Crystal & Symmetry & System & Method & Result \\
\hline
Mn$_{3}$Fe$_{3}$Sn$_{2}$ & P$\bar{6}$m2 & -0.5% (0001) biaxial strain & DFT (PBEsol) & ε$_{⊥}$ (normal to the (0001) plane) 0.319 % \\
In$_{3}$GaSe$_{3}$S & P3m1 & +3% biaxial strain in (0001), no Poisson relaxation & PBE+D3(BJ) & lowest zone-center optical phonon frequency (negative if imaginary) 17.09 cm^-1 \\
SrAl$_{2}$ZrO$_{6}$ & R32 & under 4 GPa pressure & rigid-ion Morse (force field) & volume per atom 10.2 Å3/atom \\
ordered Sn$_{0.25}$Si$_{0.25}$Ge$_{0.5}$ & P$\bar{4}$m2 & - & r2SCAN meta-GGA & a-axis length 4.108 Å; lattice constant c 5.863 Å; crystal density 4.901 g/cm³; ⟨d$_{NN}$⟩ 2.485 Å \\
Sn$_{3}$S$_{5}$Se & P3m1 & - & PBE+D3 & hole effective mass (harmonic mean over directions) 0.650 m_0 \\
Tl$_{2}$TeO$_{3}$ (thallium(I) tellurite) & C2/m & - & SevenNet-l3i5 (machine-learned potential) & lowest zone-center optical phonon frequency (negative if imaginary) -66.54 cm^-1 \\
hcp copper & - & -0.8% (0001) biaxial strain & LDA (VWN) & N(E) within ~0.2 eV of E$_{F}$ 0.322 states/eV per atom; Fermi velocity averaged over the Fermi surface 10.07 10⁵ m/s \\
Hg$_{4}$Sn$_{2}$S$_{5}$Te & P3m1 & under 2 GPa pressure & r2SCAN meta-GGA & volume per atom 22.5 Å3/atom \\